formula	space group	theory	theoretical band gap [eV]
Ni$_6$AgCu	P$\bar{1}$, no. 2	HSE06	0.00